Calculated properties

Ga_Ti in Ti5Si3(0001) (Si/Ti-terminated, site depth 0.2 Å) was studied in rev-vdW-DF2, where its height of the gallium atom over the uppermost atoms of the pristine surface equals -0.25 angstrom, its off-center displacement of Ga equals 0.33 angstrom, its distance between Ga and the closest Si atom equals 2.68 angstrom, its distance between Ga and the closest Ti atom equals 2.80 angstrom, its QTAIM charge of Ga equals -0.31 e and its max. host atom displacement equals 0.27 angstrom.